{"compound": "adsorbed Al(N(CH3)2)I on Al3Ti(110) with Al termination", "method": "rev-vdW-DF2", "d_min(Al–Ti), adsorbate Al to surface Ti [Å]": 2.60, "shortest bond from adsorbate Al to surface Al [Å]": 2.76, "d_min(N–Al), adsorbate N to surface Al [Å]": 2.05, "Al–N bond length in the adsorbate [Å]": 1.96, "C–N bond length in the adsorbate [Å]": 1.48, "Al–I bond length in the adsorbate [Å]": 2.60}